Computed values

The reaction F* + BuSH → SBu* + HF (BuSH = butanethiol) on F-terminated amorphous SiO₂ (4.1 F nm⁻²) (1.45 nm² slab cell, gas phase at 10 Pa) was studied in transition-state theory on r2SCAN+rVV10 (remark: this method missed its lab check on sticking probabilities; one patch of a glass that a learned potential made; the slab has a lower form; with estimated vibrations), where its log10(r_net / s⁻¹) per site at 150 °C, competing reactions neglected equals -14.6, its log10(r_net / s⁻¹) per site at 250 °C, competing reactions neglected equals -11.9, its log10(r_net / s⁻¹) per site at 350 °C, competing reactions neglected equals -10.0 and its log10(r_net / s⁻¹) per site at 450 °C, competing reactions neglected equals -8.7.